{"compound": "Ca3AsClBr2", "space_group": "P4/mmm", "method": "optB88-vdW", "average electron effective mass [m_e]": 0.40}
{"compound": "RbMg4Sb3", "space_group": "P4/mmm", "method": "HSE", "average electron effective mass [m_e]": 0.36}